First-principles data

formula & system & theory & remark & result \\
\hline
amorphous In-Ga mixed oxide with a molar In-to-Ga ratio of 1:5 & O atom (bonded to 1 In and 3 Ga; 3.78 Å from the defect) at interstitial H (charge +1; as a hydroxyl; nearest metals Ga at 2.4 Å, Ga at 2.5 Å, Ga at 2.7 Å, Ga at 2.7 Å and In at 3.5 Å) & LAK on r2SCAN geometries & such values missed their lab check; a learned potential made the glass; includes a lasting rearrangement of the glass & oxygen-17 quadrupolar coupling C_Q 2.46 MHz \\
F loss from MoF$_{6}$* to give MoF$_{5}$* and F* on the Si-terminated (112) facet of tetragonal-phase MoSi$_{2}$ already carrying 19.4 Mo adatoms per nm² & 1.24 nm² cell & optB88-vdW//rev-vdW-DF2 & the same calculation in rev-vdW-DF2 missed its lab check on clean surfaces' barriers; further bonds break past the saddle & E$_{a}$,app (from the gas-phase reactant) -5.56 eV \\